{"compound": "wurtzite ZnO", "space_group": "P63mc", "system": "interstitial Fe, charge +2, 4 unpaired electrons, no free-carrier scattering, 1e20 defects/cm³", "method": "HSE06 (partly with r²SCAN force constants) + T-matrix and Boltzmann transport", "remark": "the same calculation in r2SCAN missed its lab check on dopants that give free carriers; the defect's scattering is probably a little low; leaves out scattering by the defect's spin or reorientation; the longest shear waves are probably too slow", "average inverse phonon lifetime due to defects at 0.5 THz [ns⁻¹]": 0.075, "average inverse phonon lifetime due to defects at 1 THz [ns⁻¹]": 1.9}